Compound  Symmetry  System  Method  Remark  Result
SnGe(001) surface  No. 51  slab thickness 12.3 Å, H-passivated  HSE06  -  calculated band gap 0.57 eV
Mg6Zn2Se5STe2  No. 42  -  r2SCAN  -  volume 26.4 Å³ per atom
Ga2SSe2  No. 8  neutral V_S, 30-atom simulation cell  GW (G0W0 from r2SCAN)  doubtful  calculated widest gap near the Fermi level 0.837 eV
D019 Fe3Ge  P63/mmc  -  r2SCAN  -  formation energy -0.04 eV per atom
anti-CdI2-type Ta2C  -  Cl_C, dopant: Cl, 11.1%  PBEsol  -  density of states within about 0.4 eV of the Fermi level 0.364 states/eV per atom
Sc2PdAu(110) surface  No. 123  9.4 Å slab  PBEsol  doubtful  density of states within about 0.2 eV of the Fermi level 0.856 states/eV per atom
CoAg  No. 164  -  OFR2  -  density of states within about 0.4 eV of the Fermi level 0.741 states/eV per atom; spin polarisation near the Fermi level -61.24 %; largest spin moment on one atom 1.906 μB
La2Au2Ga(100) surface  No. 127  7.9 Å slab  r2SCAN  doubtful  density of states within about 0.2 eV of the Fermi level 0.871 states/eV per atom
Fe2CoPt3  No. 10  -  r2SCAN  -  volume 13.8 Å³ per atom
hcp Co  -  Zr_Co, 1-in-36 replacement  r2SCAN  doubtful  net spin moment of the cell 59.5 μB
PdSn4  No. 12  Pb_Sn (site 3 of 3), 1-in-24 replacement  vdW-DF3-opt2  doubtful: it includes the strain energy of another functional's geometry  substitution energy 0.19 eV
CoPt2Pd(11-20) surface  No. 166  5.4 Å slab  WC  -  net magnetic moment 0.76 μB per atom
Ni2AuIn(10-10) surface  No. 183  10.2 Å slab  r2SCAN  -  surface energy 1.28 J/m²
Cu2MoSe4  -  W_Mo in a sheet, 1-in-4 replacement  r2SCAN  -  electron affinity 4.31 eV
Ba8Ca(100) surface  No. 139  19.1 Å slab  vdW-DF-cx  -  work function 0.55 eV
Li2Ba2ZrS5(010) surface  No. 12  6.0 Å slab  HSE06  -  calculated band gap 1.37 eV
Pt4S4Se3Te  No. 6  neutral V_S (site 3 of 4), 24-atom cell, μi = μi(pure element)  MACE-MPA-0 (machine-learned potential)  doubtful: it includes the strain energy of another functional's geometry  formation energy 1.47 eV
Ti3AlC2  P63/mmc  Sb substituting for Al, 1 in 8  HSE06  -  density of states within about 0.4 eV of the Fermi level 0.228 states/eV per atom
MgC2  P42/mnm  Cd substituting for Mg, 1 in 16  DD-r2SCANH  -  calculated widest gap near the Fermi level 4.462 eV; calculated gap between filled and empty levels 4.462 eV
Y5RhPd4(110) surface  No. 123  4.9 Å slab  PBEsol  -  calculated band gap 0.00 eV
SrCa3Zn  Cm  (010) surface, 8.2 Å film  MACE-MPA-0 (machine-learned potential)  -  surface energy 0.45 J/m²
TaNbSi(110) surface  No. 69  6.6 Å slab  r2SCAN  -  surface energy 2.57 J/m²
TlO4Br(001) surface  No. 62  7.6 Å slab  sX-LDA  -  calculated band gap 4.81 eV
IrRhCo2  No. 119  -  vdW-DF-cx  -  density of states within about 0.2 eV of the Fermi level 1.485 states/eV per atom; mean Fermi velocity 3.048 10⁵ m/s; spin polarisation near the Fermi level -8.36 %; largest spin moment on one atom 1.224 μB
GeAsSe  C2/m  sheet, 3 layers  HISS  -  calculated smallest direct gap 1.710 eV
Mg2CdHgTe4(11-20) surface  No. 156  11.4 Å slab  HISS  -  electron affinity 3.62 eV
InBNP  Cm  -  PET-MAD-S 1.6 (machine-learned potential)  without LO-TO splitting  highest zone-center phonon frequency 1188 cm⁻¹
KO2Cl  No. 63  Br_Cl, 1-in-8 replacement  SevenNet-0+D3(BJ) (machine-learned potential)  -  substitution energy 0.05 eV
YbAuIn2(001) surface  No. 63  7.5 Å slab  MS-PBEl  doubtful  density of states within about 0.2 eV of the Fermi level 0.529 states/eV per atom
MnAlSi  P4/nmm  (001) surface, 5.7 Å film  HSE06  -  calculated band gap 0.00 eV
CsCaMnCl6  C2  (100) surface, 10.4 Å film  HSE12  -  electron affinity 5.88 eV
TaRh  No. 129  neutral O_i, 32-atom cell, Rh-rich growth conditions  HSE06  doubtful: it includes the strain energy of another functional's geometry  formation energy -2.26 eV